r2SCAN+rVV10 predicts that the reaction Ti-O + H2O → Ti-OH + H-O of one molecule with one Ti-O bond in TiSi2O6 in non-crystalline form (at one 1.81 Å bond picked as typical, with the attacked Ti bonded to 4 O, and the leaving O to 1 Si and 1 Ti at an angle of 155° to the bond, with the molecule beside it, before it reacts) (remark: a learned potential made the glass; other bonds change too) has a d(Ti–O) between the attacked and leaving atoms of 1.81 Å, a Ti···O separation of the attacked centre and the guest molecule's O of 2.08 Å, a separation between the incoming molecule's O and the transferred H of 0.99 Å and an O···H distance (leaving atom to transferred atom) of 3.57 Å.
r2SCAN+rVV10 predicts that the reaction Ti-O + HF → Ti-F + H-O of one molecule with one Ti-O bond in amorphous TiO2 (at one 1.78 Å bond picked for a low transition state, with the attacked Ti bonded to 5 O, and the leaving O to 2 Ti at an angle of 131° to the bond, in the product) (remark: a learned potential made the glass; other bonds change too; the attacked bond doesn't fully break) has a d(Ti–O) between the attacked and leaving atoms of 1.96 Å, a Ti···F separation of the attacked centre and the guest molecule's F of 1.92 Å, a separation between the incoming molecule's F and the transferred H of 3.24 Å and an O···H distance (leaving atom to transferred atom) of 0.98 Å.